Compound; Space group; Case; Theory; Frequency below which heat is carried (50%) [cm-1]; Frequency below which heat is carried (90%) [cm-1]
beta-La2WO6; P212121; at 300 K; r2SCAN; 50; 315
CdS; #160; at 300 K; r2SCAN+rVV10; 36; 75
T2-MgAl2C2; -; at 300 K; r2SCAN; 145; 379
ZnSnP2; #115; at 600 K; r2SCAN; 56; 103
MgZrTeO6; #163; at 300 K; r2SCAN; 75; 249
V2SiO4; #62; at 600 K; r2SCAN+U; 86; 211
In2Se3; #109; at 300 K; r2SCAN+rVV10; 19; 110
ZnPtO3; #148; at 600 K; r2SCAN; 61; 165